r2SCAN run on InGaZnO4 in the amorphous state, O atom (bonded to 1 In, 2 Ga and 1 Zn; 3.94 Å from the defect) at interstitial H (charge -1; as H on metal; nearest metals Ga at 1.9 Å, In at 1.9 Å, Ga at 3.2 Å, Ga at 3.2 Å and Ga at 3.4 Å) (remark: such values missed their lab check; a learned potential made the glass; usually not the lowest form at this charge; includes a lasting rearrangement of the glass) finished: ¹⁷O quadrupolar coupling constant C_Q = 3.08 MHz, quadrupolar asymmetry = 0.36